Formula; Case; Method; Remark; Result
vacuum-separated ZrO2 (100) slab containing 6 cation planes and constructed from the non-centrosymmetric orthorhombic structure (space group Pca2_1); polar axis c, 1×2 cell, bare, doped with 1 Hf for Zr per 51 Å² cell, dopants in the outermost cation layer; r²SCAN on r²SCAN+rVV10 geometries; "not checked against measurements; the doped film is only metastable"; "solution energy (taking up monoclinic HfO2 and giving off monoclinic ZrO2) 0.097 eV per Hf; change in vacuum-level offset upon doping (face nearer the dopants minus far face) 0.05 eV"
a free-standing (111) film of 6 cation layers cut from cubic (fluorite, Fm-3m) CeO2; 1×2 cell, bare, doped with 1 Hf for Ce per 102 Å² cell, dopants in the middle layers; r²SCAN+rVV10; not checked against measurements; "solution energy (taking up monoclinic HfO2 and giving off fluorite CeO2) 0.781 eV per Hf; unsigned change in vacuum-level step relative to the undoped film 0.00 eV"